Simulation summary

When CsCl-type CsI is calculated with PBEsol, the static relative permittivity is 7.8. Measurements on it find a static permittivity of 6.49 (temperature doubtful, printed as about 20 K). We ran PBE on ordered AlAs0.75Sb0.25 in Pmm2 (-1.6% biaxial strain in the (100) plane) (remark: doubtful) and found that its static relative permittivity is 12.2. We ran PBEsol on ordered Ga0.5Al0.5N in P3m1 (-2% biaxial strain in the (0001) plane) and found that its static relative permittivity is 9.1. We ran PBEsol on ZnCd5S6 in P3m1 (remark: doubtful) and found that its static relative permittivity is 9.6. When ordered Mg0.5Zn0.5O in P-4m2 (-1.5% biaxial strain in the (001) plane) is calculated with r2SCAN, the static relative permittivity is 6.9. When NaAsNF in R3m is calculated with PBE+D3(BJ), the static relative permittivity is 12.9. We ran r2SCAN on half-Heusler CoTiSb in F-43m and found that its static relative permittivity is 29.4. When TiPBr in P3m1 (-1.5% biaxial strain in the (0001) plane) is calculated with PBE+D3(BJ) (remark: doubtful), the static relative permittivity is 29.4.